Simulation summary

TiNi on ZnTe(110) by r2SCAN -> energy per unit interface area 0.65 J/m^2
P2<sub>1</sub>/m MoTe<sub>2</sub>(001) with a P6<sub>3</sub>/mmc Os(0001) overlayer by r²SCAN+rVV10 -> work of separation per unit area 1.61 J/m^2, d<sub>min</sub> (film–substrate) 2.67 Å, work function of Os minus that of MoTe<sub>2</sub> 0.75 eV
amorphous Al<sub>2</sub>O<sub>3</sub>/crystalline TaZrN<sub>2</sub> interface by r2SCAN (remark: a learned potential made the glass; this method failed its lab check) -> WF_eff 4.611 eV
Ia-3 Y<sub>2</sub>O<sub>3</sub>(110)/F-43m BN(110) junction by r²SCAN+rVV10 with HSE06 band edges -> valence band step from BN to Y<sub>2</sub>O<sub>3</sub> -1.24 eV, conduction band step from BN to Y<sub>2</sub>O<sub>3</sub> -1.36 eV
Fm-3m ErSb(100) contact to Fd-3m La<sub>2</sub>Zr<sub>2</sub>O<sub>7</sub>(110) by r²SCAN+rVV10 with HSE06 band edges (remark: this method failed a lab check: a barrier's change between two metals on one substrate; 4f levels left out) -> electron injection barrier 1.94 eV, hole injection barrier 3.60 eV
Pnnm NiSb<sub>2</sub>(101) with a Fd-3m TiW(100) [bcc (100)] overlayer by r²SCAN+rVV10 -> work of separation per unit area 2.93 J/m^2, d<sub>min</sub> (film–substrate) 2.67 Å, work function of TiW minus that of NiSb<sub>2</sub> -0.92 eV
Pm-3m Ca<sub>3</sub>PN(100)/Pnma SrCaGe(100) junction by r²SCAN+rVV10 with HSE06 band edges -> valence band step from SrCaGe to Ca<sub>3</sub>PN -0.72 eV, conduction band step from SrCaGe to Ca<sub>3</sub>PN 0.04 eV
Sn(100)/Ti-terminated Ti<sub>3</sub>SiC<sub>2</sub>(0001) interface by r²SCAN+rVV10 -> interface separation energy 3.32 J/m^2, W<sub>ad</sub> (capped at 2γ_metal) 1.19 J/m^2, equilibrium wetting angle θ<sub>eq</sub> 0 deg, interfacial separation 2.34 Å
Pa-3 FeS<sub>2</sub>(100) with a P2<sub>1</sub>/m ZrTe<sub>3</sub>(001) overlayer by r²SCAN+rVV10 -> d<sub>min</sub> (film–substrate) 3.18 Å, potential step due to the interface dipole -0.17 eV
Fm-3m Al(110) with a F-43m BN(110) overlayer by r²SCAN+rVV10 (remark: this method missed its lab check) -> film material's bulk k-value (static, out-of-plane) 6.94, high-frequency relative permittivity ε<sub>∞</sub> of the film's bulk crystal along the interface normal 4.47
Si(001) with an epitaxial BaTiO<sub>3</sub> overlayer, with 4 added O atoms by r²SCAN+rVV10 (remark: not checked against measurements) -> normal component of the film's electronic dielectric tensor 4.96
interface of GaP<sub>0.8125</sub>Sb<sub>0.1875</sub> with Al<sub>0.25</sub>Ga<sub>0.75</sub>P on a (110) Al<sub>0.25</sub>Ga<sub>0.75</sub>P substrate by HSE06 + spin-orbit coupling -> conduction band step from GaP<sub>0.8125</sub>Sb<sub>0.1875</sub> to Al<sub>0.25</sub>Ga<sub>0.75</sub>P 0.194 eV, valence band step from Al<sub>0.25</sub>Ga<sub>0.75</sub>P to GaP<sub>0.8125</sub>Sb<sub>0.1875</sub> 0.786 eV, theoretical E<sub>g</sub>(GaP<sub>0.8125</sub>Sb<sub>0.1875</sub>) 1.256 eV, theoretical E<sub>g</sub>(Al<sub>0.25</sub>Ga<sub>0.75</sub>P) 2.236 eV
R-3m NaYS<sub>2</sub>(10-11)/I4/mmm Bi<sub>2</sub>O<sub>2</sub>Se(101) junction by r²SCAN+rVV10 with HSE06 band edges -> valence band step from Bi<sub>2</sub>O<sub>2</sub>Se to NaYS<sub>2</sub> -1.05 eV
I4/m Nb<sub>5</sub>Se<sub>4</sub>(110) with a P6<sub>3</sub>/mmc Tm(10-10) overlayer by r²SCAN+rVV10 -> work of separation per unit area 2.05 J/m^2, d<sub>min</sub> (film–substrate) 2.62 Å, work function of Tm minus that of Nb<sub>5</sub>Se<sub>4</sub> -0.19 eV
interface of In<sub>0.0625</sub>Al<sub>0.875</sub>Ga<sub>0.0625</sub>As with Zn<sub>0.375</sub>Cd<sub>0.0625</sub>Mg<sub>0.5625</sub>S<sub>0.75</sub>Se<sub>0.125</sub>Te<sub>0.125</sub> on a (110) Ge substrate by HSE06 + spin-orbit coupling -> valence band step from Zn<sub>0.375</sub>Cd<sub>0.0625</sub>Mg<sub>0.5625</sub>S<sub>0.75</sub>Se<sub>0.125</sub>Te<sub>0.125</sub> to In<sub>0.0625</sub>Al<sub>0.875</sub>Ga<sub>0.0625</sub>As 1.061 eV, theoretical E<sub>g</sub>(In<sub>0.0625</sub>Al<sub>0.875</sub>Ga<sub>0.0625</sub>As) 1.886 eV, theoretical E<sub>g</sub>(Zn<sub>0.375</sub>Cd<sub>0.0625</sub>Mg<sub>0.5625</sub>S<sub>0.75</sub>Se<sub>0.125</sub>Te<sub>0.125</sub>) 2.977 eV
AlGaSb<sub>2</sub>(001) with a NiSi<sub>2</sub> overlayer by r²SCAN with HSE06 band edges (remark: this method failed a lab check: a barrier's change between two contacts on one III–V crystal; this method failed a lab check: a barrier's change between two nitrides or other such compounds on Si or Ge) -> electron injection barrier 0.52 eV, hole injection barrier 0.33 eV
PdPb2 on AlGaAs2(001) by r²SCAN with HSE06 band edges (remark: this method failed its lab check) -> electron injection barrier 1.09 eV, hole injection barrier 0.65 eV
Ge_Si substitutional impurity at the PtSi(110)∥Si(111) interface, 1.3 × 10¹⁴ atoms per square centimeter by HSE06 (remark: an idealized interface; the same calculation in r2SCAN failed its lab check) -> E<sub>seg</sub> (from bulk Si) -0.07 eV, interface segregation energy with respect to a bulk-like site in PtSi -0.46 eV, partitioning energy (bulk PtSi minus bulk Si) 0.38 eV, Δφ<sub>Bn</sub>, doped minus clean interface -0.01 eV
P6/mmm MgB2(0001) on Pna21 ZnGeN2(100) by r²SCAN+rVV10 with HSE06 band edges (remark: this method failed a lab check: a barrier's change between two metals on one substrate) -> electron injection barrier 0.67 eV, hole injection barrier 2.59 eV
I-42d ZnSiAs2(110) on Fd-3m Ge(110) by r²SCAN+rVV10 -> work of separation per unit interface area 2.08 J/m^2, closest approach of atoms across the junction 2.39 Å, interface dipole barrier -0.09 eV
interface of Hg<sub>0.6875</sub>Mg<sub>0.3125</sub>Se with CdSe<sub>0.75</sub>Te<sub>0.25</sub> on a (110) GaSb substrate by HSE06 + spin-orbit coupling -> conduction band step from Hg<sub>0.6875</sub>Mg<sub>0.3125</sub>Se to CdSe<sub>0.75</sub>Te<sub>0.25</sub> 0.604 eV, valence band step from CdSe<sub>0.75</sub>Te<sub>0.25</sub> to Hg<sub>0.6875</sub>Mg<sub>0.3125</sub>Se -0.150 eV, theoretical E<sub>g</sub>(Hg<sub>0.6875</sub>Mg<sub>0.3125</sub>Se) 0.703 eV, theoretical E<sub>g</sub>(CdSe<sub>0.75</sub>Te<sub>0.25</sub>) 1.158 eV
Cmcm FeAl<sub>6</sub>(001) contact to P-1 In<sub>4</sub>Sn<sub>3</sub>O<sub>12</sub>(001) by r²SCAN+rVV10 with HSE06 band edges (remark: this method failed a lab check: a barrier's change between two metals on one substrate) -> electron injection barrier -0.90 eV, hole injection barrier 3.68 eV
Cmcm LaRh(001) on Pca21 PtGeSe(010) by r²SCAN+rVV10 with HSE06 band edges (remark: this method failed a lab check: a barrier's change between two metals on one substrate) -> electron injection barrier 0.16 eV, hole injection barrier 0.73 eV
Hf5Ga3 on GaN(000-1) by r²SCAN with HSE06 band edges (remark: this method failed its lab check) -> electron injection barrier 0.48 eV, hole injection barrier 2.68 eV